With ωB97M-V//r2SCAN+rVV10, we obtain for the reaction HfI* + F* + SiI4(g) → HfI2* + SiFI3(g) at a top Hf atom (originally bonded to 5 F and 1 O) on amorphous HfO2 with 6.7 F/nm² (in-plane supercell area: 1.19 nm2) (remark: not checked against measurements; a state may be metastable; one patch of a glass that a learned potential made; the surface is metastable, as it has a lower form) a ΔE_uptake of the ligand of -0.17 eV.